Simulation summary

A pair made of a magnesium-on-aluminum substitution and a nitrogen monovacancy in 2H-aluminum nitride (charge -1, spin 1/2, about Cs symmetry, nucleus: Al with 3 N at 1.90 Å, with the most spin) was studied in r2SCAN on HSE06 geometries (remark: the sign means little, as η is near 1), where its ²⁷Al CQ equals 2.73 MHz.